Within r2SCAN meta-GGA, IrNiZr2 (Amm2, No. 38) is found to have a DOS at the Fermi level of 0.77 per eV per atom. Within r2SCAN+U, O6Sr2VZr (P-1, No. 2) is found to have a Zr NQCC (absolute value) of 16.9 MHz, a highest ν_NQR(Zr) of 5.00 MHz, an electric field gradient Vzz at V of 5.78 ×10²¹ V/m², a (Vxx − Vyy)/Vzz at the V site of 0.16, a V NQCC (absolute value) of 7.27 MHz and a highest ν_NQR(V) of 1.55 MHz. Mg2Pd3Au3 (Pmmm) was studied in r2SCAN meta-GGA, where its resistivity–mean free path product along the worst axis equals 20.8 ×10⁻¹⁶ Ω m². Within r2SCAN meta-GGA, AuMg6Sn2 (Immm, No. 71) is found to have a lightness in the CIE L*a*b* color space of 70, an a* coordinate in CIELAB color space of -5, a CIELAB b* (+ yellow, − blue) of -13 and a C*ab of 14. C18H16FNO2 (P21) was studied in r2SCAN+rVV10, where its me* along b equals 6.5 m₀. Within r2SCAN+U, Ba2La2NiW2O12 (R-3m) is found to have a distance between the nearest tungsten and oxygen atoms of 1.85 Å, a distance between the nearest nickel and oxygen atoms of 2.04 Å, a distance between the nearest lanthanum and oxygen atoms of 2.62 Å and a distance between the nearest barium and oxygen atoms of 2.80 Å. Within HSE06 hybrid DFT, KTlPb2Cl8 (P2/m) is found to have a theoretical E_gap of 2.3 eV. Within r2SCAN meta-GGA, InLi2NpO6 (R3, No. 146) is found to have an E_form of -2.3 eV/atom. AgAlLaSc (F-43m, No. 216) was studied in r2SCAN meta-GGA, where its occupation n_4d per Ag atom equals 9.7, its occupied Ag 4d band center relative to the Fermi level equals -5.04 eV, its occupation n_3p per Al atom equals 2.5 and its occupied Al 3p band center relative to the Fermi level equals -1.50 eV. B4CaRh4 (P42/n, No. 86) was studied in r2SCAN meta-GGA, where its reflectance at 450 nm equals 49 %, its reflectance at 550 nm equals 49 %, its reflectance at 633 nm equals 49 % and its reflectance at 650 nm equals 49 %. Within r2SCAN meta-GGA, CuFO3Ru (P-1, No. 2) is found to have a mean Cu spin magnetic moment including the spin polarization it induces of 0.83 Bohr magnetons and a mean Ru spin magnetic moment including the spin polarization it induces of 2.43 Bohr magnetons. Within r2SCAN meta-GGA, AgSeS (R3m) is found to have a real permittivity ε′ at 633 nm of -0.89 and an absorptive part ε2 of the complex permittivity for 633 nm light of 3.6.